We ran r2SCAN meta-GGA on the C interstitial in monoclinic HfO$_{2}$ (P2$_{1}$/c) (spin magnetic moments of 0 and 1 μB in charge states 0 and -1, respectively, metastable in charge state -1) (remark: a lower electronic state was found; one charge is never the lowest (negative U); the host also self-traps holes; such barriers missed their lab check, and real ones can be far lower) and found that its hole capture barrier E$_{b}$ (classical, CCD, initial charge state q = -1) is 0.65 eV.

We ran HSE06 hybrid DFT on Ga on the N site in wurtzite GaN (P6$_{3}$mc) (N↑ − N↓ equivalent to 0 μB at q = +4 and 1 μB at q = +3) (remark: one charge is never the lowest (negative U); from an extrapolated curve; such barriers missed their lab check, and real ones can be far lower) and found that its classical thermal barrier for electron capture from the 1D configuration-coordinate model, starting charge state +4 is 0.91 eV.

We ran DD-r2SCAN on a Hg substitutional on Si in 4H-SiC (P6$_{3}$mc) (at a hexagonal (h) Si lattice site, total spin moment 1 μB in the -1 charge state and 0 μB in the -2 charge state) (remark: from an extrapolated curve; such barriers missed their lab check, and real ones can be far lower) and found that its hole capture barrier E$_{b}$ (classical, CCD, initial charge state q = -2) is 2.03 eV.

When a Si substitutional on Zr in monoclinic ZrO$_{2}$ (P2$_{1}$/c) (spin magnetic moments of 1 and 0 μB in charge states +1 and 0, respectively, metastable in charge state 0) is calculated with HSE06 hybrid DFT (remark: it has rearranged away from the named sites; such barriers missed their lab check, and real ones can be far lower), the classical thermal barrier for electron capture from the 1D configuration-coordinate model, starting charge state +1 is 1.21 eV.

We ran HISS on Mn on Si's site in diamond cubic Si (Fd-3m) (net spin 3 μB at charge 0 and 4 μB at charge -1) (remark: may be a broken-symmetry spin state; the carrier changes its orbital on the way; from an extrapolated curve; such barriers missed their lab check, and real ones can be far lower) and found that its classical thermal barrier for electron capture from the 1D configuration-coordinate model, starting charge state 0 is 0.92 eV and its hole capture barrier E$_{b}$ (classical, CCD, initial charge state q = -1) is 1.89 eV.

We ran r2SCAN meta-GGA on a vacancy of O next to interstitial H in InGaZnO4 (P2/m) (with its cations ordered, on the O site with 1 Ga + 3 In neighbours at a mean 2.15 Å, net spin 0 μB at charge +3 and 1 μB at charge +2, in a metastable form at charge +2) (remark: one charge is never the lowest (negative U); the pair isn't bound at some charges; such barriers missed their lab check, and real ones can be far lower) and found that its hole capture barrier E$_{b}$ (classical, CCD, initial charge state q = +2) is 0.16 eV.

We ran HISS on interstitial Cu in α-quartz SiO2 (P3221) (net spin 1 μB at charge 0 and 0 μB at charge -1, in a metastable form at charge -1) (remark: one charge is never the lowest (negative U); such barriers missed their lab check, and real ones can be far lower) and found that its classical thermal barrier for electron capture from the 1D configuration-coordinate model, starting charge state 0 is 0.07 eV and its Marcus barrier height for electron trapping at the defect with charge 0 is 0.07 eV.

We ran r2SCAN meta-GGA on Pt on Hf's site in HfZrO4 (Pc) (net spin 1 μB at charge -3 and 0 μB at charge -4) (remark: it has rearranged away from the named sites; one charge is never the lowest (negative U); one vibration describes it poorly; the host also self-traps holes; such barriers missed their lab check, and real ones can be far lower) and found that its hole capture barrier E$_{b}$ (classical, CCD, initial charge state q = -4) is 1.31 eV and its Marcus hole-capture barrier, q = -4 is 0.41 eV.

We ran HISS on a pair made of a Be substitutional on Al and a vacancy on the Al sublattice in wurtzite AlN (N↑ − N↓ equivalent to 0 μB at q = 0 and 1 μB at q = -1) (remark: the spin is unsure; may be a broken-symmetry spin state; such barriers missed their lab check, and real ones can be far lower) and found that its hole capture barrier E$_{b}$ (classical, CCD, initial charge state q = -1) is 0.45 eV and its Marcus hole-capture barrier, q = -1 is 0.51 eV.

When a C substitutional on O in β-Ga$_{2}$O$_{3}$ (on O bonded to 3 Ga at 1.87 Å on average, magnetization 0 μB per cell at charge +2 and 1 μB per cell at charge +1, not the lowest-energy form at charge +2) is calculated with HISS (remark: one charge is never the lowest (negative U); a lower electronic state was found; the host also self-traps holes; such barriers missed their lab check, and real ones can be far lower), the hole capture barrier E$_{b}$ (classical, CCD, initial charge state q = +1) is 0.04 eV and the Marcus hole-capture barrier, q = +1 is 0.02 eV.

We ran HSE06 hybrid DFT on Si on N's site next to a vacancy of N in beta-Si3N4 (P63/m) (on the N site with 3 Si neighbours at a mean 1.74 Å and the N site with 3 Si neighbours at a mean 1.74 Å, net spin 0 μB at charge 0 and 1 μB at charge -1, in a metastable form at charge 0) (remark: one charge is never the lowest (negative U); such barriers missed their lab check, and real ones can be far lower) and found that its classical thermal barrier for electron capture from the 1D configuration-coordinate model, starting charge state 0 is 1.64 eV, its Marcus barrier height for electron trapping at the defect with charge 0 is 1.57 eV and its Marcus hole-capture barrier, q = -1 is 1.56 eV.

We ran r2SCAN meta-GGA on Pd on Zn's site in wurtzite ZnO (P63mc) (net spin 2 μB at charge 0 and 1 μB at charge -1) (remark: one charge would lose its carrier to a band; such barriers missed their lab check, and real ones can be far lower) and found that its classical thermal barrier for electron capture from the 1D configuration-coordinate model, starting charge state 0 is 0.43 eV.

When a Co substitutional on Si in zincblende SiGe (atomically ordered alloy, net magnetization 1 μB/cell (q = 0), 2 μB/cell (q = -1)) is calculated with HISS (remark: may be a broken-symmetry spin state; the carrier changes its orbital on the way; from an extrapolated curve; such barriers missed their lab check, and real ones can be far lower), the classical thermal barrier for electron capture from the 1D configuration-coordinate model, starting charge state 0 is 1.39 eV.